α-cristobalite SiO2(101) with 4.9 single silanols per nm², band of the O-H stretch of OH bonded to Ru and Si (one mode per cell) at the reacting site before the step O-Ru(EtCp)* + N2H4 → O-Ru(NHNH2)* + EtCpH (earlier: Ru(EtCp)(dmpd) binds at O-H and loses dmpd as Hdmpd; dmpd = 2,4-dimethylpentadienyl), 1.6 nm² cell / rev-vdW-DF2 / mean bond length ⟨r⟩ of the stretching bonds: 0.974 Å
hydroxylated α-Al2O3(0001), with 15.3 bridging OH per nm², band of the Al-O stretch of OH bonded to two Al (one mode per cell) at the reacting site after the step O-H* + SiMe3Cl → O-SiMe3* + HCl, 1.4 nm² cell / rev-vdW-DF2 (remark: the product may have lower forms) / mean bond length ⟨r⟩ of the stretching bonds: 1.815 Å
Si(111):H with one H on every atop site, band of the antisymmetric Si-C stretch of CH3 bonded to Si (mixed with the rock of CH3 bonded to Si; 2 modes per cell) at the reacting site after the step Si-H* + SiMe3(NMe2) → Si-SiMe3* + HNMe2, 1.2 nm² cell / rev-vdW-DF2 (remark: the product may have lower forms) / mean bond length ⟨r⟩ of the stretching bonds: 1.884 Å
Ir(111) with a (2×2) O adlayer at quarter-monolayer coverage in fcc hollows, band of the symmetric Ru-C stretch of CH bonded to two C and Ru (one mode per cell) at the reacting site after the step RuCp2 → Ru(C5H5)* + C5H5*, 1.0 nm² cell / PBEsol (remark: the product may have lower forms) / mean bond length ⟨r⟩ of the stretching bonds: 2.181 Å
bare β-Si3N4(0001), band of the C-H stretch of CH3 bonded to two Si (the 2nd highest in wavenumber of 3 such; one mode per cell) at the reacting site after the step SiMe3(NMe2) → SiMe3* + NMe2*, 1.5 nm² cell / r2SCAN+rVV10 (remark: the product may have lower forms) / mean bond length ⟨r⟩ of the stretching bonds: 1.102 Å / axial component of the bond's Cartesian interatomic force constant: 28.4 eV/Å²
clean AlN(10-10), band of the symmetric C-H stretch of CH3 bonded to N (6 modes per cell) at the reacting site after the step Hf(NMe2)4 → Hf(NMe2)3* + NMe2*, 0.9 nm² cell / r2SCAN+rVV10 (remark: the product may have lower forms) / mean bond length ⟨r⟩ of the stretching bonds: 1.101 Å / axial component of the bond's Cartesian interatomic force constant: 27.4 eV/Å²
uncovered (110) face of molybdenum, band of the C-C stretch of CH3 bonded to C (mixed with the bend of CH bonded to two C and two Mo; C-C stretch of C bonded to three C and Mo; one mode per cell) at the reacting site after the step Pt(MeCp)Me3 → Pt(MeCp)Me2* + Me*, 1.1 nm² cell / PBEsol (remark: other bonds also changed, which the equation doesn't show; the product may have lower forms) / mean bond length ⟨r⟩ of the stretching bonds: 1.495 Å
aminated monoclinic HfO2(001), with 3.8 bridging NH2 and 3.8 bridging OH per nm², band of the O-H stretch of hydrogen-bonded OH bonded to two Hf (the higher in wavenumber of 2 such; one mode per cell) at the reacting site after the step N-H* + MoO2Cl2 → N-MoO2Cl* + HCl, 1.1 nm² cell / r2SCAN+rVV10 (remark: the product may have lower forms) / mean bond length ⟨r⟩ of the stretching bonds: 1.003 Å / axial component of the bond's Cartesian interatomic force constant: 31.2 eV/Å² / HB length (H...O): 1.66 Å
uncovered (110) face of tungsten, band of the C-O stretch of CO bonded to Mo (the highest in wavenumber of 3 such; one mode per cell) at the reacting site after the step Mo(CO)6 → Mo(CO)5* + CO*, 1.1 nm² cell / PBEsol (remark: the product may have lower forms) / mean bond length ⟨r⟩ of the stretching bonds: 1.151 Å
amorphous InGaZnO4 with 6.9 OH per nm², band of the Si-H stretch of SiH2 bonded to two O (the higher in wavenumber of 2 such; one mode per cell) at the reacting site after the step O-H* + O-SiH2(NEt2)* → (O)2SiH2* + HNEt2 (earlier: SiH2(NEt2)2 binds at O-H and loses NEt2 as HNEt2), 1.2 nm² cell / r2SCAN+rVV10 (remark: one small patch, and a learned potential made the glass; the product may have lower forms) / mean bond length ⟨r⟩ of the stretching bonds: 1.483 Å / axial component of the bond's Cartesian interatomic force constant: 16.4 eV/Å²
uncovered (0001) face of ruthenium, band of the C-H stretch of CH3 bonded to N (the highest in wavenumber of 4 such; 2 modes per cell) at the reacting site after the step Ti(NMe2)4 → Ti(NMe2)3* + NMe2*, 1.0 nm² cell / PBEsol (remark: the product may have lower forms) / mean bond length ⟨r⟩ of the stretching bonds: 1.101 Å
OH-terminated 4H-SiC(0001) (one OH per surface Si atom), band of the O-H stretch of hydrogen-bonded OH bonded to Si (the 2nd highest in wavenumber of 3 such; one mode per cell) at the reacting site after the step O-H* + Hf(NMe2)4 → O-Hf(NMe2)3* + HNMe2, 1.0 nm² cell / rev-vdW-DF2 (remark: an idealized termination; the product may have lower forms) / mean bond length ⟨r⟩ of the stretching bonds: 0.992 Å